First-principles data

When melt-quenched amorphous Ta16.1Bi9.7Ti6.5O67.7 is calculated with r2SCAN+rVV10 (remark: a learned potential made the glass), the Cahill–Pohl κ_min at 300 K is 0.70 W m⁻¹ K⁻¹, the Cahill-Pohl minimum thermal conductivity at high temperature is 0.74 W m⁻¹ K⁻¹, the longitudinal wave velocity is 3.68 km/s and the shear wave velocity is 2.02 km/s.
We ran r2SCAN+rVV10 on amorphous Si58Al42 oxynitride with 55% N (remark: a learned potential made the glass) and found that its Cahill–Pohl κ_min at 300 K is 1.5 W m⁻¹ K⁻¹, its Cahill-Pohl minimum thermal conductivity at high temperature is 2.0 W m⁻¹ K⁻¹, its longitudinal wave velocity is 8.69 km/s and its shear wave velocity is 4.95 km/s.
We ran r2SCAN+rVV10 on melt-quenched amorphous Ta18.2Bi5.9Ti5Hf2.2O68.7 (remark: a learned potential made the glass) and found that its Cahill–Pohl κ_min at 300 K is 0.75 W m⁻¹ K⁻¹, its Cahill-Pohl minimum thermal conductivity at high temperature is 0.80 W m⁻¹ K⁻¹, its longitudinal wave velocity is 3.98 km/s and its shear wave velocity is 2.12 km/s.
We ran r2SCAN+rVV10 on melt-quenched amorphous B22.6Si10.4Zr4.1O62.9 (remark: a learned potential made the glass) and found that its Cahill–Pohl κ_min at 300 K is 0.87 W m⁻¹ K⁻¹, its Cahill-Pohl minimum thermal conductivity at high temperature is 0.95 W m⁻¹ K⁻¹, its longitudinal wave velocity is 4.46 km/s and its shear wave velocity is 2.57 km/s.
We ran r2SCAN+rVV10 on melt-quenched amorphous Al19.4Ti17.2O63.4 (remark: a learned potential made the glass) and found that its Cahill–Pohl κ_min at 300 K is 1.3 W m⁻¹ K⁻¹, its Cahill-Pohl minimum thermal conductivity at high temperature is 1.7 W m⁻¹ K⁻¹, its longitudinal wave velocity is 7.33 km/s and its shear wave velocity is 3.85 km/s.
We ran r2SCAN+rVV10 on melt-quenched amorphous Al33.9Si5.1O61 (remark: a learned potential made the glass) and found that its Cahill–Pohl κ_min at 300 K is 1.4 W m⁻¹ K⁻¹, its Cahill-Pohl minimum thermal conductivity at high temperature is 1.8 W m⁻¹ K⁻¹, its longitudinal wave velocity is 7.82 km/s and its shear wave velocity is 4.26 km/s.
When amorphous Si92H8 at 2.207 g/cm³ is calculated with r2SCAN+rVV10 (remark: a learned potential made the glass), the Cahill–Pohl κ_min at 300 K is 1.0 W m⁻¹ K⁻¹, the Cahill-Pohl minimum thermal conductivity at high temperature is 1.3 W m⁻¹ K⁻¹, the longitudinal wave velocity is 7.50 km/s and the shear wave velocity is 4.40 km/s.
When melt-quenched amorphous In14.9Sn14.1Zn10.2O60.8 is calculated with r2SCAN+rVV10 (remark: a learned potential made the glass), the Cahill–Pohl κ_min at 300 K is 0.92 W m⁻¹ K⁻¹, the Cahill-Pohl minimum thermal conductivity at high temperature is 1.0 W m⁻¹ K⁻¹, the longitudinal wave velocity is 5.02 km/s and the shear wave velocity is 2.53 km/s.